* copper (space group Fm3̄m, No. 225), randomly placed Ta atoms on Cu sites, 12.0 defects per 100 lattice sites, static lattice, directionally averaged: LDA + Kubo-Greenwood on PBEsol geometries residual resistivity ρ_0 121 μΩ·cm, residual electrical resistivity normalized by defect concentration 10 μΩ cm per % of sites
* nickel monosilicide (space group Pnma, No. 62), randomly placed Mo atoms on Ni sites, mean over directions with stationary atoms, defect-to-lattice-site ratio 3.1:100, or 6% of the nickel positions: LDA + Kubo-Greenwood on PBEsol geometries (remark: a cell changed shape, which a film might not allow) residual resistivity ρ_0 77.0 μΩ·cm, residual electrical resistivity normalized by defect concentration 25 μΩ cm per % of sites
* elemental rhodium (space group Fm3̄m, No. 225), randomly placed Ar atoms on Rh sites, 5.8 defects per 100 lattice sites, static lattice, directionally averaged: PBEsol + Kubo-Greenwood residual resistivity ρ_0 22.8 μΩ·cm, residual electrical resistivity normalized by defect concentration 4.0 μΩ cm per % of sites
* rhodium aluminide (space group Pm3̄m, No. 221), randomly placed Ti atoms on Al sites, mean over directions with stationary atoms, defect-to-lattice-site ratio 6.1:100, or 12% of the aluminum positions: LDA + Kubo-Greenwood on PBEsol geometries (remark: the extrapolation to zero broadening is over 20% unsure) residual resistivity ρ_0 77.0 μΩ·cm, residual electrical resistivity normalized by defect concentration 13 μΩ cm per % of sites
* Al3Sc (space group Pm-3m), randomly placed Ti atoms on Sc sites, 12.0 per 100 lattice sites, or 48% of the Sc sites, atoms at rest, averaged over directions: LDA + Kubo-Greenwood on PBEsol geometries (remark: the extrapolation to zero broadening is over 20% unsure) residual resistivity ρ_0 15.7 μΩ·cm, residual electrical resistivity normalized by defect concentration 1.3 μΩ cm per % of sites
* nickel monoaluminide (space group Pm3̄m, No. 221), randomly placed Ar atoms on Al sites, mean over directions with stationary atoms, defect-to-lattice-site ratio 2.8:100, or 6% of the aluminum positions: LDA + Kubo-Greenwood on PBEsol geometries (remark: many defects may have changed form on relaxing) residual resistivity ρ_0 30.5 μΩ·cm, residual electrical resistivity normalized by defect concentration 11 μΩ cm per % of sites
* wolfram (space group Im3̄m, No. 229), randomly placed In atoms on W sites, 3.0 defects per 100 lattice sites, static lattice, directionally averaged: PBEsol + Kubo-Greenwood (remark: spin-orbit coupling, which is left out, would probably raise it) residual resistivity ρ_0 26.5 μΩ·cm, residual electrical resistivity normalized by defect concentration 8.8 μΩ cm per % of sites
* elemental ruthenium (space group P6₃/mmc, No. 194), randomly placed Br atoms on Ru sites, 3.1 defects per 100 lattice sites, static lattice, directionally averaged: LDA + Kubo-Greenwood on PBEsol geometries residual resistivity ρ_0 30.3 μΩ·cm, residual electrical resistivity normalized by defect concentration 9.7 μΩ cm per % of sites
* elemental tantalum (space group Im3̄m, No. 229), randomly placed Ge atoms on Ta sites, 3.0 defects per 100 lattice sites, static lattice, directionally averaged: LDA + Kubo-Greenwood on PBEsol geometries residual resistivity ρ_0 17.0 μΩ·cm, residual electrical resistivity normalized by defect concentration 5.7 μΩ cm per % of sites
* iridium (space group Fm3̄m, No. 225), randomly placed Mo atoms on Ir sites, 12.0 defects per 100 lattice sites, static lattice, directionally averaged: LDA + Kubo-Greenwood on PBEsol geometries (remark: spin-orbit coupling, which is left out, would probably raise it) residual resistivity ρ_0 21.0 μΩ·cm, residual electrical resistivity normalized by defect concentration 1.7 μΩ cm per % of sites
* Ni2Al3 (space group P-3m1), randomly placed interstitial O atoms, 3.0 per 100 lattice sites, begun near sites of Ni, with those atoms pushed between the sites instead, atoms at rest, averaged over directions: PBEsol + Kubo-Greenwood (remark: not checked against measurements; not fully relaxed) residual resistivity ρ_0 67.5 μΩ·cm, residual electrical resistivity normalized by defect concentration 22 μΩ cm per % of sites
* titanium disilicide (space group Fddd, No. 70), randomly placed Rh atoms on Ti sites, mean over directions with stationary atoms, defect-to-lattice-site ratio 11.9:100, or 36% of the titanium positions: r2SCAN + Kubo-Greenwood on PBEsol geometries residual resistivity ρ_0 263 μΩ·cm, residual electrical resistivity normalized by defect concentration 22 μΩ cm per % of sites
* non-crystalline Ru₃₆Al₂₄C₄₀, melt-quenched, static structure: r2SCAN + Kubo-Greenwood on PBEsol geometries (remark: this method missed its lab check on glasses; the true value may be far higher, owing to localization; some light atoms bonded to each other; not fully relaxed; a learned potential made the glass) residual resistivity ρ_0 395 μΩ·cm
* Al₃Ni₅ (space group Cmmm, No. 65), randomly placed Ni atoms on Al sites, defect site fraction 6.2/100 overall, 17% on Al sites, FM initial guess, static ions, mean over x, y and z, σ = σ_↑ + σ_↓: LDA + Kubo-Greenwood on PBEsol geometries (remark: spin mixing could raise it) residual resistivity ρ_0 68.0 μΩ·cm, residual electrical resistivity normalized by defect concentration 11 μΩ cm per % of sites
* cobalt monoaluminide (space group Pm3̄m, No. 221), randomly placed Al vacancies, defect site fraction 11.8/100 overall, 24% on Al sites, FM initial guess, static ions, mean over x, y and z, σ = σ_↑ + σ_↓: LDA + Kubo-Greenwood on PBEsol geometries (remark: over 15% unsure, as the sampled cells differ; spin mixing could raise it; not fully relaxed) residual resistivity ρ_0 88.3 μΩ·cm, residual electrical resistivity normalized by defect concentration 7.5 μΩ cm per % of sites
* cobalt disilicide (space group Fm3̄m, No. 225), randomly placed Cu atoms on Co sites, mean over directions with stationary atoms, defect-to-lattice-site ratio 12.1:100, or 36% of the cobalt positions: r2SCAN + Kubo-Greenwood on PBEsol geometries (remark: the extrapolation to zero broadening is over 20% unsure) residual resistivity ρ_0 19.4 μΩ·cm, residual electrical resistivity normalized by defect concentration 1.6 μΩ cm per % of sites
* CuAl2 (space group I4/mcm), randomly placed Ir atoms on Cu sites, 11.9 per 100 lattice sites, or 36% of the Cu sites, atoms at rest, averaged over directions: r2SCAN + Kubo-Greenwood on PBEsol geometries residual resistivity ρ_0 32.5 μΩ·cm, residual electrical resistivity normalized by defect concentration 2.7 μΩ cm per % of sites
* AlZr₃ (space group Pm3̄m, No. 221), randomly placed Al atoms on Zr sites, mean over directions with stationary atoms, defect-to-lattice-site ratio 5.8:100, or 8% of the zirconium positions: LDA + Kubo-Greenwood on PBEsol geometries residual resistivity ρ_0 114 μΩ·cm, residual electrical resistivity normalized by defect concentration 20 μΩ cm per % of sites